First-principles data

crystal  system  functional  remark  result
atomic Cl adsorbed on bare TiN(111), ending in Ti  surface coverage 1.08 /nm²  RPBE  the slab's magnetism is unchecked  shortest bond from adsorbate Cl to surface Ti 2.54 Å
HfCl4 adsorbed on the clean anatase TiO2(001) surface  not dissociated, surface concentration 0.78E14 cm-2  r2SCAN+rVV10  the real surface's reconstruction is left out; a bond of the surface opens  shortest bond from adsorbate Cl to surface Ti 2.34 Å; shortest bond from adsorbate Hf to surface O 1.98 Å; largest change in Hf-Cl bond length on adsorption 0.352 Å
SiMe3Cl adsorbed on bare C54-TiSi2(001)  not dissociated, surface concentration 0.64E14 cm-2  r2SCAN+rVV10  the thin slab distorts; the surface is metastable, as it has a lower form; at best metastable, as a reacted form is lower in r2SCAN+rVV10  shortest bond from adsorbate Cl to surface Ti 2.66 Å; largest change in Si-Cl bond length on adsorption 0.056 Å
atomic Cl adsorbed on bare tetragonal SrTiO3(001), TiO2-ended  surface coverage 0.83 /nm²  r2SCAN+rVV10  a self-trapped state could be lower; the gap nearly closes, so it's sensitive to the cell and method; the real surface's reconstruction is left out  shortest bond from adsorbate Cl to surface Ti 2.25 Å
SiCl4 on unpassivated TiC(100)  not dissociated, surface concentration 0.82E14 cm-2  r2SCAN+rVV10  -  shortest bond from adsorbate Cl to surface Ti 2.61 Å; shortest bond from adsorbate Si to surface C 1.83 Å; largest change in Si-Cl bond length on adsorption 0.187 Å
Cl2 on the bare titanium (0001) surface  coverage 0.84 per nm², reacted: split into 2 × Cl (on Ti), 1 Cl-Cl bond opened  rev-vdW-DF2  the program warned about an electronic state  shortest bond from adsorbate Cl to surface Ti 2.46 Å
SiBrCl on Si-terminated TiSi(210) (b < c < a setting)  -  rev-vdW-DF2  -  shortest bond from adsorbate Cl to surface Ti 2.57 Å; shortest bond from adsorbate Si to surface Ti 2.43 Å; shortest bond from adsorbate Si to surface Si 2.79 Å; shortest bond from adsorbate Br to surface Ti 2.73 Å; Cl-Si bond length within the adsorbate 2.23 Å; Si-Br bond length within the adsorbate 2.43 Å